[r²SCAN] GaPSeS3 (P1, No. 1): isochoric specific heat capacity (298 K) = 0.469 J/g·K
[r2SCAN+rVV10] CsCl-type CsBr (Pm-3m, No. 221): isochoric specific heat capacity (298 K) = 0.232 J/g·K
[r²SCAN] NaScS2 (R-3m, No. 166): isochoric specific heat capacity (298 K) = 0.689 J/g·K
[r²SCAN] InB5O8(OH)2 (C2): isochoric specific heat capacity (298 K) = 0.629 J/g·K
[r²SCAN] Sr2MnZrS5 (Cmc2_1, No. 36): isochoric specific heat capacity (298 K) = 0.431 J/g·K
[r²SCAN] Ca2ZnAs2 (Cmc21): isochoric specific heat capacity (298 K) = 0.401 J/g·K
[r2SCAN+U] Bi2MnF12 (P1): isochoric specific heat capacity (298 K) = 0.445 J/g·K
[r2SCAN+rVV10] ordered Mg0.5Cd0.5Te0.5Se0.5 (R3m, No. 160): isochoric specific heat capacity (298 K) = 0.277 J/g·K
[r²SCAN] Cu2ZnGeTeS3 (Cm, No. 8): isochoric specific heat capacity (298 K) = 0.376 J/g·K
[r²SCAN] YIn(BO3)2 (R-3, No. 148): isochoric specific heat capacity (298 K) = 0.499 J/g·K
[r²SCAN] CdVO3Cl (Pnma, No. 62): isochoric specific heat capacity (298 K) = 0.480 J/g·K
[r²SCAN] high-pressure orthorhombic FeP4: isochoric specific heat capacity (298 K) = 0.554 J/g·K
[r²SCAN] BaSi(BO3)2 (R-3): isochoric specific heat capacity (298 K) = 0.523 J/g·K
[r2SCAN+U] Mg14CoVO16 (P4/mmm, No. 123): isochoric specific heat capacity (298 K) = 0.841 J/g·K
[r2SCAN+rVV10] HgCd7Te8 (F-43m): isochoric specific heat capacity (298 K) = 0.194 J/g·K
[r²SCAN] ordered Hg0.5Zn0.5S (P-4m2, No. 115): isochoric specific heat capacity (298 K) = 0.279 J/g·K